First-principles data

L12 Ir<sub>3</sub>Zr (111) (Pm-3m, #221), 11.5-Å-thick slab
functional: PBEsol
remark: doubtful: it includes the strain energy of another functional's geometry
surface energy: 2.81 J/m²

AlBN<sub>2</sub> (11-20) (P3m1, #156), 5.7-Å-thick slab
functional: vdW-DF-cx
remark: doubtful: it includes the strain energy of another functional's geometry
surface energy: 0.97 J/m²

NbPS (001) (Immm, #71), 18.0-Å-thick slab
functional: MACE-MPA-0 (machine-learned potential)
surface energy: 1.54 J/m²

AgCo (11-20) (P-6m2, #187), 6.8-Å-thick slab
functional: CHGNet 0.3.0 (machine-learned potential)
surface energy: 0.68 J/m²

GaSbP<sub>6</sub> (11-20) (R3m, #160), 7.3-Å-thick slab
functional: PET-OMAD-S (machine-learned potential)
surface energy: 0.41 J/m²

TaW (Pm-3m), (110) surface, 9.2 Å film
functional: PET-OMat-S (machine-learned potential)
surface energy: 2.79 J/m²

AlGa5As6 (Cm), (010) surface, 6.1 Å film
functional: r²SCAN
remark: doubtful: it includes the strain energy of another functional's geometry
surface energy: 0.76 J/m²

NiPtGe (100) (I-4m2, #119), 7.7-Å-thick slab
functional: PBEsol
remark: doubtful: it includes the strain energy of another functional's geometry
surface energy: 1.69 J/m²

Hf2ZrC3 (Immm), (001) surface, 5.0 Å film
functional: PET-MAD-S 1.6 (machine-learned potential)
surface energy: 3.92 J/m²

dicalcium silicide (Ca<sub>2</sub>Si) (Fm-3m, #225), (111) slab, 16.6-Å-thick slab
functional: r²SCAN
surface energy: 0.55 J/m²

Al<sub>2</sub>PSb (11-20) (P3m1, #156), 4.1-Å-thick slab
functional: PBE+D3(BJ)
remark: doubtful: it includes the strain energy of another functional's geometry
surface energy: 0.66 J/m²

KCsS (110) (F-43m, #216), 5.5-Å-thick slab
functional: PBEsol
surface energy: 0.17 J/m²

anatase-type SnO2 (I41/amd), (100) surface, 8.0 Å film
functional: rigid-ion Morse (force field)
surface energy: 1.80 J/m²

tetragonal tungsten disilicide (100), 6.5-Å-thick slab
functional: PBE
surface energy: 2.70 J/m²

GaAl4Sb5 (Imm2), (100) surface, 4.3 Å film
functional: PET-OMat-S (machine-learned potential)
surface energy: 0.44 J/m²

rutile molybdenum dioxide (100), 7.0-Å-thick slab
functional: LDA
remark: doubtful: it includes the strain energy of another functional's geometry
surface energy: 1.60 J/m²

Li<sub>2</sub>SbNbO<sub>6</sub> (11-20) (R-3, #148), 5.2-Å-thick slab
functional: PBE
surface energy: 0.80 J/m²

CuTa (11-20) (R-3m, #166), 8.3-Å-thick slab
functional: PET-MAD-S 1.6 (machine-learned potential)
surface energy: 1.97 J/m²

MgZr (R-3m), (11-20) surface, 9.1 Å film
functional: optB88-vdW
remark: doubtful: it includes the strain energy of another functional's geometry
surface energy: 1.36 J/m²

YLu (10-10) (R-3m, #166), 4.0-Å-thick slab
functional: MACE-MPA-0 (machine-learned potential)
surface energy: 0.97 J/m²

Ca2VN3 (C2/c), (001) surface, 17.2 Å film
functional: PBE
remark: doubtful: it includes the strain energy of another functional's geometry
surface energy: 1.08 J/m²

PtCuO2 (Pmna), (110) surface, 9.9 Å film
functional: MACE-MPA-0 (machine-learned potential)
surface energy: 1.06 J/m²

manganese telluride (MnTe) (P6<sub>3</sub>/mmc, #194), (11-20) slab, 8.3-Å-thick slab
functional: PBEsol
remark: not the ground state
surface energy: 0.62 J/m²

AlNaSi (100) (P4/nmm, #129), 12.3-Å-thick slab
functional: r²SCAN
remark: doubtful: it includes the strain energy of another functional's geometry
surface energy: 0.68 J/m²